| Formula | Space group | Functional | DOS near E_F (about ±0.2 eV) [states/eV per atom] | Spin polarization near E_F [%] | Largest local spin magnetic moment μ_spin [Bohr magnetons] |
|---|---|---|---|---|---|
| FePtAs | No. 189 | DFT-PBE | 1.028 | -68.08 | 2.745 |